With v2-sregTM, we obtain for neutral V_{Pt} in CmPt2 (Fd-3m) (24-atom supercell) a density of electronic states g(E) within roughly 0.4 eV on either side of the Fermi level of 0.544 states/eV per atom, a spin polarization around the Fermi energy of 2.59 %, a total spin magnetic moment of the cell of 56.22 μB and a maximum local spin moment of 6.675 μB.
Calculations on In8N3As5 (I-4m2) with HSE yield a density of electronic states g(E) within roughly 0.4 eV on either side of the Fermi level of 0.136 states/eV per atom.
With r²SCAN, we obtain for a neutral Hf-on-Nb antisite (site 2 of 2) in HfNb2V3N6 (P3m1) (48-atom cell) a density of electronic states g(E) within roughly 0.4 eV on either side of the Fermi level of 0.364 states/eV per atom.
Calculations on neutral V_{Mg} in Ba3Mg2In7 (C2/m) (36-atom supercell) with HSE yield a density of electronic states g(E) within roughly 0.4 eV on either side of the Fermi level of 0.409 states/eV per atom.
Calculations on Au_{Pd} (8-fold site) in BaPd3Ga4 (P4/mmm) (8.33% Au substitution) with r²SCAN yield a density of electronic states g(E) within roughly 0.4 eV on either side of the Fermi level of 0.417 states/eV per atom.
With HSE, we obtain for Ta2Mo5C3N4 (P-6m2) a density of electronic states g(E) within roughly 0.4 eV on either side of the Fermi level of 0.314 states/eV per atom, a Hill shear modulus of 207.7 GPa, a VRH-averaged elastic modulus E of 524.9 GPa, a C11 of 668.7 GPa, a C12 of 197.1 GPa and a C13 of 193.8 GPa.
Calculations on Ga5N4As (R3m) with HSE03 yield a density of electronic states g(E) within roughly 0.4 eV on either side of the Fermi level of 0.073 states/eV per atom.
With BLYP, we obtain for TaPtSi (Pnma) a density of electronic states g(E) within roughly 0.4 eV on either side of the Fermi level of 0.519 states/eV per atom.
Calculations on P_{C} (next to 3 Mo and 3 Nb) in Nb2Mo2AlC3 (P6_3/mmc) (16.7% P substitution) with WC yield a density of electronic states g(E) within roughly 0.4 eV on either side of the Fermi level of 0.545 states/eV per atom.
With r2SCAN+rVV10, we obtain for MoReSn2S8 (P1) a density of electronic states g(E) within roughly 0.4 eV on either side of the Fermi level of 0.279 states/eV per atom.
Calculations on Ba2SrAu6 (P-31m) with mBEEF (remark: doubtful: the average over energy may be far from the value at the Fermi level itself, and can even change the other way) yield a density of electronic states g(E) within roughly 0.4 eV on either side of the Fermi level of 0.338 states/eV per atom.
Calculations on Pd_{Pt} in Ba6PtAs2 (P-1) (1 out of 4) with vdW-DF2 yield a density of electronic states g(E) within roughly 0.4 eV on either side of the Fermi level of 0.759 states/eV per atom.
With AM05, we obtain for Sn substituting for Fe in Fe3Ge (Pm-3m) (16.7% Sn) a density of electronic states g(E) within roughly 0.4 eV on either side of the Fermi level of 0.848 states/eV per atom, a spin polarization around the Fermi energy of 12.28 %, a total spin magnetic moment of the cell of 3.976 μB and a maximum local spin moment of 2.615 μB.
Calculations on hexagonal WC (P-6m2) with HSE yield a density of electronic states g(E) within roughly 0.4 eV on either side of the Fermi level of 0.099 states/eV per atom.
With r²SCAN, we obtain for O substituting for N (site 2 of 3) in Nb5WC3N3 (P3m1) (1 in 12) a density of electronic states g(E) within roughly 0.4 eV on either side of the Fermi level of 0.339 states/eV per atom.
With optB88-vdW, we obtain for Ag_{Pd} (site 1 of 4) in Pt3Pd7 (P-1) (1 out of 21) a density of electronic states g(E) within roughly 0.4 eV on either side of the Fermi level of 1.581 states/eV per atom.
With HSE12s, we obtain for NbW2Pt2Si6 (Cm) a density of electronic states g(E) within roughly 0.4 eV on either side of the Fermi level of 0.344 states/eV per atom.
With r2SCAN+rVV10, we obtain for Sn_{Si} in Ti2CSi (P6_3/mmc) (1 out of 8) a density of electronic states g(E) within roughly 0.4 eV on either side of the Fermi level of 0.367 states/eV per atom.
With rev-vdW-DF2, we obtain for neutral Ag_{Sn} (site 1 of 3) in Sr2Ir3AgSn4 (P-4m2) (30-atom supercell) a density of electronic states g(E) within roughly 0.4 eV on either side of the Fermi level of 0.601 states/eV per atom.
With HSE, we obtain for neutral V_{Ti} in TiIn3 (I4/mmm) (36-atom supercell) a density of electronic states g(E) within roughly 0.4 eV on either side of the Fermi level of 0.404 states/eV per atom.
Calculations on Y6As2Sb3Bi (P-1) with r²SCAN yield a density of electronic states g(E) within roughly 0.4 eV on either side of the Fermi level of 0.113 states/eV per atom.
Calculations on neutral Ta_{Se} (3-fold site) in Ta2SnSe4 (Cm) (35-atom supercell) with HSE yield a density of electronic states g(E) within roughly 0.4 eV on either side of the Fermi level of 0.221 states/eV per atom.
With SCAN, we obtain for Hg_{Ga} in Li8Rh4AlGa3 (P-43m) (1 out of 6) a density of electronic states g(E) within roughly 0.4 eV on either side of the Fermi level of 0.311 states/eV per atom.
Calculations on Cu_{In} in Pd3In (Pm-3m) (12.5% Cu substitution) with r2SCAN+D3(BJ)-ATM+SOC yield a density of electronic states g(E) within roughly 0.4 eV on either side of the Fermi level of 0.760 states/eV per atom.
With HSE, we obtain for Cu_{Al} in fluorite-type platinum dialuminide (1 out of 16) a density of electronic states g(E) within roughly 0.4 eV on either side of the Fermi level of 0.342 states/eV per atom.
Calculations on Li_{Mg} in MgYAlGe2 (P3m1) (25% Li substitution) with HSE12 yield a density of electronic states g(E) within roughly 0.4 eV on either side of the Fermi level of 0.149 states/eV per atom.
With HSEsol, we obtain for a free-standing 2D crystal of NbMoS2Se2 a density of electronic states g(E) within roughly 0.4 eV on either side of the Fermi level of 0.352 states/eV per atom.
Calculations on Cu_{Zn} (site 3 of 3) in Ba2PdZn4Ge3 (C222) (1 out of 12) with HSE yield a density of electronic states g(E) within roughly 0.4 eV on either side of the Fermi level of 0.219 states/eV per atom.
Calculations on ordered SnS1.75Te0.25 (Pm) with optB88-vdW yield a density of electronic states g(E) within roughly 0.4 eV on either side of the Fermi level of 0.145 states/eV per atom.
Calculations on Cd_{Mg} in MgCu3Ga2 (P6_3/mmc) (1 out of 6) with r2SCAN+SOC yield a density of electronic states g(E) within roughly 0.4 eV on either side of the Fermi level of 0.278 states/eV per atom.
With GGA-PBEsol, we obtain for neutral B_{i} in Hf2Ta3VC6 (C2/m) (36-atom supercell) a density of electronic states g(E) within roughly 0.4 eV on either side of the Fermi level of 0.293 states/eV per atom.
Calculations on TiPd4 (I4/m) with HSE yield a density of electronic states g(E) within roughly 0.4 eV on either side of the Fermi level of 0.632 states/eV per atom.